Crystal	Symmetry	System	Theory	Remark	Result
tetragonal LaLuBi2	P4/mmm, tetragonal	-	PET-OMat-S (machine-learned potential)	-	bulk modulus K 48 GPa
monoclinic La2Ru2CPb2	C2/m, monoclinic	at 1 GPa	r2SCAN meta-GGA	-	density of electronic states g(E) within roughly 0.2 eV on either side of the Fermi level 0.514 states/eV per atom
Sn3Br2I4	P-3m1	at 6 GPa	r2SCAN0	-	computed energy band gap 2.40 eV
orthorhombic ScMnPb	Pnma, orthorhombic	-	PET-OMat-S (machine-learned potential)	-	cell volume per atom 21.5 Å³ per atom
monoclinic Ca4Au2O	P2_1/m, monoclinic	-	GGA-PBEsol	-	ΔE_f -1.24 eV per atom
monoclinic Cu3AgGa2Al2Te8	C2, monoclinic	+1.6% biaxial strain in the (001) plane, other dimensions held	GGA-PBEsol	-	elastic strain energy 5.331 meV per atom; mean biaxial stress (tension positive) 1.911 GPa
tetragonal LiCd2GaTe4	I-42m, tetragonal	-	HSE06 hybrid DFT	doubtful: it includes the strain energy of another functional's geometry	ΔE_f -0.66 eV per atom
monoclinic Zn2SSe	Cm, monoclinic	-	GGA-PBEsol	without LO-TO splitting	ω_max(Γ) 308 cm⁻¹
monoclinic BePbPSb	Cc, monoclinic	-	SCAN	-	computed energy band gap 0.00 eV
trigonal HfTi3Pb2	P-3m1, trigonal	on the lattice of HfTi3Sn2	GGA-PBEsol	doubtful: the average over energy may be far from the value at the Fermi level itself, and can even change the other way	density of electronic states g(E) within roughly 0.4 eV on either side of the Fermi level 0.957 states/eV per atom
triclinic C8H5ClN4	P-1, triclinic	at 3 GPa	r2SCAN+D3(BJ)	without LO-TO splitting	ω_max(Γ) 3242 cm⁻¹
Cu2ZnGeTe4	Fmm2	-	GGA-PBEsol	-	cell volume per atom 26.6 Å³ per atom
MgV2O5	Cmcm	+2.4% uniaxial strain along [001]	PBEsol+SOC	-	net magnetic moment μ 0.25 μB per atom
bromoform (CHBr3)	P63	at 4.5 GPa	rVV10	without LO-TO splitting	ω_max(Γ) 3094 cm⁻¹
monoclinic Nb8Co4SnSb3	Cm, monoclinic	-	HSE06 hybrid DFT	-	cell volume per atom 17.3 Å³ per atom
monoclinic Sr3Al2Sn4	C2/m, monoclinic	-	GGA-PBEsol	-	lowest ω_opt(Γ) (< 0 if imaginary) 39.22 cm⁻¹